Calculated properties

Compound	Case	Theory	Remark	Result
V_O+2H complex in a-GaZnO (Ga:Zn = 1:5)	averaged over sites	DD-PBE0	a learned potential made the glass; not checked against measurements	vacancy-filling energy per H relative to H$_2$ gas, with charge 0 empty and 0 filled and the Fermi energy at the conduction-band minimum (negative if favorable) -0.14 eV
V_OH defect (one H inside an O vacancy) in a-In-W-Zn-O with In:W:Zn = 3:1:2	averaged over sites	HISS	a learned potential made the glass; not checked against measurements	vacancy-filling energy per H relative to H$_2$ gas, with charge 0 empty and +1 filled and the Fermi energy at the conduction-band minimum (negative if favorable) 0.50 eV; vacancy-filling energy per H relative to H$_2$ gas, with charge +2 empty and +1 filled and the Fermi energy at the conduction-band minimum (negative if favorable) -1.23 eV
substitutional H on an O site in a-In$_2$O$_3$ (150-atom supercells)	averaged over sites	HISS	a learned potential made the glass; not checked against measurements	vacancy-filling energy per H relative to H$_2$ gas, with charge 0 empty and +1 filled and the Fermi energy at the conduction-band minimum (negative if favorable) -0.68 eV; vacancy-filling energy per H relative to H$_2$ gas, with charge +2 empty and +1 filled and the Fermi energy at the conduction-band minimum (negative if favorable) 0.03 eV